{"formula": "gaseous Co(dmamp)3", "case": "dmamp: 1-dimethylamino-2-methyl-2-propoxo", "xc": "PBE0-D3(BJ)", "remark": "a ground state's spin is unsure", "shortest Co-O bond in the coordination sphere of the central atom [Å]": 1.785, "longest Co-O bond length, centre to ligand [Å]": 1.865, "shortest Co-N bond in the coordination sphere of the central atom [Å]": 2.214, "longest Co-N bond length, centre to ligand [Å]": 4.705, "intrinsic atomic orbital (IAO) charge of the central Co atom [e]": 1.57, "net atomic charge of the central cobalt atom by Bader partitioning [e]": 1.63}